According to r²SCAN+rVV10, SeO₂ in P4₂/mbc has a volumetric mass density of 4.24 g/cm3, a decomposition energy (negative if stable) of -197 meV atom⁻¹ and an E_coh of 3.55 eV per atom. In the lab, it shows a density of 4.161 g/cm³ (downeyite, X-ray).
At the r²SCAN+rVV10 level, RaBaSb in I4/mmm shows a volumetric mass density of 5.97 g/cm3, a decomposition energy (negative if stable) of 75 meV atom⁻¹, an E_coh of 3.22 eV per atom and a N(E_F) of 0.50 per eV per atom.
According to r2SCAN meta-GGA, Na2ThTeO6 in R-3 has a volumetric mass density of 6.10 g/cm3 and an E_coh of 5.05 eV per atom.
According to r2SCAN meta-GGA, K₂AuOH in P2₁/m has a volumetric mass density of 4.20 g/cm3, a decomposition energy (negative if stable) of 30 meV atom⁻¹ and an E_coh of 3.03 eV per atom.
At the r²SCAN+rVV10 level, Na₃H₃TeSe₂ in P3m1 shows a volumetric mass density of 3.25 g/cm3, a decomposition energy (negative if stable) of 40 meV atom⁻¹ and an E_coh of 2.66 eV per atom.
At the r²SCAN+rVV10 level, LaAc₄ in P6₃/mmc shows a volumetric mass density of 8.08 g/cm3 and an E_coh of 3.91 eV per atom.
At the r2SCAN meta-GGA level, Mg₅Ga₃ in I4/mcm shows a volumetric mass density of 3.47 g/cm3, an E_coh of 2.25 eV per atom and a N(E_F) of 0.384 per eV per atom.
At the r2SCAN meta-GGA level, Ti2W5Co in P4/mmm shows a volumetric mass density of 14.54 g/cm3, a decomposition energy (negative if stable) of 44 meV atom⁻¹, an E_coh of 6.86 eV per atom and a N(E_F) of 0.39 per eV per atom.
According to r2SCAN meta-GGA, Cs₂PoSeS in C2/m has a volumetric mass density of 5.24 g/cm3, a decomposition energy (negative if stable) of 5 meV atom⁻¹ and an E_coh of 2.81 eV per atom.
According to r2SCAN meta-GGA, NiCu₂Zn in P4/mmm has a volumetric mass density of 9.06 g/cm3, a decomposition energy (negative if stable) of 6 meV atom⁻¹, an E_coh of 3.60 eV per atom and a N(E_F) of 0.25 per eV per atom.
According to r2SCAN meta-GGA, FeGeSe₂ in Pc has a volumetric mass density of 4.94 g/cm3, a decomposition energy (negative if stable) of 52 meV atom⁻¹ and an E_coh of 3.67 eV per atom.
At the r²SCAN+rVV10 level, CsSnBr₃ in R3̄c shows a volumetric mass density of 4.27 g/cm3 and an E_coh of 3.09 eV per atom.